{"formula": "Si5Sn", "sg": "P2/m", "case": "substitutional Bi on the Sn site, 1 in every 4 substituted", "xc": "PBEsol", "remark": "doubtful: it includes the strain energy of another functional's geometry", "ΔE_sub [eV]": 0.87}
{"formula": "A15 IrTi3", "case": "substitutional Co on the Ir site, 1 in every 8 substituted", "xc": "PET-OMat-S (machine-learned potential)", "ΔE_sub [eV]": 1.86}
{"formula": "Co9S8", "sg": "I4/mmm", "case": "substitutional O on the S site (5-fold site), 1 in every 16 substituted", "xc": "LDA", "remark": "doubtful: it includes the strain energy of another functional's geometry", "ΔE_sub [eV]": 0.98}
{"formula": "ordered Zr0.5Ti0.5N", "sg": "R-3m", "case": "substitutional O on the N site (next to 3 Ti and 3 Zr), 1 in every 16 substituted", "xc": "MACE-MPA-0 (machine-learned potential)", "ΔE_sub [eV]": -1.75}
{"formula": "ordered Ge0.1Si0.9", "sg": "R3m", "case": "substitutional As on the Si site (site 4 of 9), 1 in every 27 substituted", "xc": "PET-OMAD-S (machine-learned potential)", "ΔE_sub [eV]": 0.46}
{"formula": "Al4C5HfZr", "sg": "Cm", "case": "substitutional Hg on the Al site (site 1 of 4), 1 in every 12 substituted", "xc": "PBE", "ΔE_sub [eV]": 5.31}
{"formula": "La2Zn17", "sg": "R-3m", "case": "substitutional Zr on the La site, 1 in every 4 substituted", "xc": "PET-MAD-S 1.6 (machine-learned potential)", "ΔE_sub [eV]": 1.16}
{"formula": "TaMo", "sg": "Cmmm", "case": "W substituting for Ta, 1 in 16", "xc": "r2SCAN", "remark": "doubtful: it includes the strain energy of another functional's geometry", "ΔE_sub [eV]": -0.05}
{"formula": "cubic BaF2", "sg": "Fm-3m", "case": "Sr substituting for Ba, 1 in 8", "xc": "r2SCAN", "ΔE_sub [eV]": 0.01}
{"formula": "MgZn3O4", "sg": "P3m1", "case": "Fe substituting for Zn (site 1 of 3), 1 in 12", "xc": "PBE", "ΔE_sub [eV]": 1.29}
{"formula": "O9SnSr3Ti2", "sg": "P4/mmm", "case": "substitutional P on the O site (site 1 of 4), 1 in every 18 substituted", "xc": "SevenNet-l3i5 (machine-learned potential)", "ΔE_sub [eV]": 5.45}
{"formula": "CoNi3Al4", "sg": "P4/mmm", "case": "Au substituting for Co, 1 in 4", "xc": "PET-OMat-S (machine-learned potential)", "ΔE_sub [eV]": 0.97}
{"formula": "GaAl4As3Sb2", "sg": "Cm", "case": "In substituting for Al (next to 3 As and 1 Sb), 1 in 12", "xc": "MACE-MPA-0+D3(BJ) (machine-learned potential)", "ΔE_sub [eV]": 0.41}
{"formula": "Sn2STe", "sg": "R-3m", "case": "Cu substituting for Sn, 1 in 14", "xc": "PBE", "remark": "doubtful: it includes the strain energy of another functional's geometry", "ΔE_sub [eV]": 1.00}
{"formula": "BiSbSeTe2", "sg": "P1", "case": "substitutional Pb on the Bi site (next to 1 Se and 5 Te), 1 in every 6 substituted", "xc": "PBE+D3(BJ)", "ΔE_sub [eV]": 0.10}
{"formula": "ordered Hf0.75Zr0.25S1.25Se0.75", "sg": "Cm", "case": "substitutional Sc on the Hf site (next to 4 S and 2 Se), 1 in every 6 substituted", "xc": "PET-OMat-S+D3(BJ) (machine-learned potential)", "ΔE_sub [eV]": 0.30}
{"formula": "B4ReTh", "sg": "Cmmm", "case": "substitutional Mn on the Re site, 1 in every 4 substituted", "xc": "r2SCAN", "remark": "doubtful: a missing or small moment may come from starting with too little spin, or none", "ΔE_sub [eV]": 0.33}
{"formula": "ordered Ge1.5Si1.5N4", "sg": "P-6", "case": "substitutional Al on the Si site, 1 in every 6 substituted", "xc": "r2SCAN", "remark": "doubtful: it includes the strain energy of another functional's geometry", "ΔE_sub [eV]": 1.31}
{"formula": "alpha-quartz GeO2", "sg": "P3121", "case": "F substituting for O, 1 in 18", "xc": "PBEsol", "remark": "doubtful", "ΔE_sub [eV]": 1.29}
{"formula": "ordered W0.25Mo0.75Se0.5Te1.5", "sg": "P-6m2", "case": "substitutional I on the Se site, 1 in every 6 substituted", "xc": "rev-vdW-DF2", "ΔE_sub [eV]": 0.97}
{"formula": "Cu7Zn", "sg": "P2/m", "case": "Cd substituting for Cu (site 1 of 5), 1 in 28", "xc": "r2SCAN", "remark": "doubtful: it includes the strain energy of another functional's geometry", "ΔE_sub [eV]": 0.71}
{"formula": "Al5AsIn2Sb6", "sg": "P1", "case": "substitutional Ga on the Al site (site 4 of 5), 1 in every 10 substituted", "xc": "PBE", "remark": "doubtful: it includes the strain energy of another functional's geometry", "ΔE_sub [eV]": 0.05}
{"formula": "NPa", "sg": "Fm-3m", "case": "substitutional Ta on the Pa site, 1 in every 27 substituted", "xc": "PBEsol", "ΔE_sub [eV]": 1.36}
{"formula": "ordered MoS0.25Se1.75", "sg": "Pm", "case": "substitutional Cl on the Se site (site 5 of 7), 1 in every 14 substituted", "xc": "PET-OMat-S (machine-learned potential)", "remark": "doubtful: it includes the strain energy of another functional's geometry", "ΔE_sub [eV]": 0.23}
{"formula": "Hf2Zr2CN3", "sg": "R-3m", "case": "O substituting for N (next to 3 Hf and 3 Zr), 1 in 12", "xc": "WC", "remark": "doubtful: it includes the strain energy of another functional's geometry", "ΔE_sub [eV]": -1.12}
{"formula": "ScInGa2O6", "sg": "R3", "case": "Hg substituting for In, 1 in 4", "xc": "PBEsol", "ΔE_sub [eV]": 4.72}
{"formula": "Br2Li4S2Sr", "sg": "P4/mmm", "case": "substitutional Hg on the Li site, 1 in every 16 substituted", "xc": "PBE", "ΔE_sub [eV]": 2.76}
{"formula": "AgAuTe4", "sg": "P2/c", "case": "substitutional Br on the Te site (3-fold site), 1 in every 16 substituted", "xc": "PBEsol", "ΔE_sub [eV]": -0.18}
{"formula": "CdInSc6", "sg": "P-6m2", "case": "substitutional Al on the In site, 1 in every 6 substituted", "xc": "SevenNet-0 (machine-learned potential)", "ΔE_sub [eV]": 0.21}
{"formula": "N2NbZr", "sg": "P-6m2", "case": "substitutional O on the N site, 1 in every 18 substituted", "xc": "PBEsol", "ΔE_sub [eV]": -1.17}
{"formula": "O2Th", "sg": "I4/mmm", "case": "substitutional Cl on the O site, -2% biaxial strain in the (001) plane, 1/16 doping", "xc": "SevenNet-l3i5 (machine-learned potential)", "ΔE_sub [eV]": 6.28}
{"formula": "β′-MoO3", "sg": "P21/c", "case": "N substituting for O (site 6 of 6), 1 in 24", "xc": "LDA", "remark": "doubtful: it includes the strain energy of another functional's geometry", "ΔE_sub [eV]": 4.52}